With r2SCAN on r2SCAN+rVV10 geometries, we obtain for a surface Ir atom (bonded to 9 Ir, and to Cl and W of the adsorbate; 0.1 Å above the adsorbate-free surface's top heavy atom) beside reacted WOCl4 (split into Cl3OW (on Ir) and Cl (on Ir)) on clean Ir(111) surface (coverage 0.98 per nm²) (remark: other products may be lower) a net Bader charge of the iridium atom in the ground state of 0.02 e and an atoms-in-molecules (AIM) charge on Ir with the core vacancy present and its charge counted of -0.13 e.